Simulation summary

compound  system  theory  remark  core-level Ru 3d5/2 binding energy (from the Fermi level, calibrated to one measured line) [eV]  core-level Ru 3d5/2 binding-energy shift (relative to the substrate's own line) [eV]
bare Ru(0001) slab  surface Ru atom (bonded to 9 Ru, and to C of the adsorbate; 0.1 Å above the adsorbate-free surface's top heavy atom; one of 2 alike) beside the adsorbed product of the step ZnEt* → Zn* + Et* (earlier: ZnEt2 dissociates at its bond to Et), coverage 0.99 per nm²  RPBE ΔSCF on r2SCAN+rVV10 geometries  its lab check passed, but had no case like this; the product may have lower forms  279.78  -0.21